Computed values

compound	space group	method	remark	result
Pt4Al7Sn	P-43m	TPSS	doubtful	electronic density of states near the Fermi level (within about 0.4 eV) 0.368 states/eV per atom
CsRb<sub>2</sub>AuC<sub>4</sub>N<sub>4</sub>	Cc, no. 9	DFT (PBEsol)	doubtful: the cell isn't fully relaxed	incompressibility 15 GPa
FeTl3	P42/mnm	r2SCAN+rVV10	-	electronic density of states near the Fermi level (within about 0.4 eV) 0.516 states/eV per atom; spin polarization ratio near the Fermi energy -13.21 %; max. atomic spin moment m<sub>s</sub> 2.886 μ_B
YScSbAsO<sub>8</sub>	I-4m2, no. 119	AM05	-	calculated minimum direct energy gap 2.446 eV